Computed values

[PET-OMAD-S+D3(BJ) (machine-learned potential)] La3YGe2I4 (Pm, monoclinic): formation energy = -1.4 eV/atom
[r2SCAN] LaTiGe2 (Cmcm, orthorhombic), (0 0 1)-oriented surface, t_film = 6.2 Å (remark: doubtful: it includes the strain energy of another functional's geometry): surface energy = 1.4 J/m2
[LDA] ScAlN2 (P4/mmm, tetragonal): volume = 10 Å³/atom
[r2SCAN+D3(BJ)] 2H-SnS2, 2D form, 1L: ionization energy = 7.1 eV; vs measured: SnS2 (P-3m1): ionisation energy = 6.44 eV (single crystal, 300 K, slight surface contamination, possible band bending, XPS)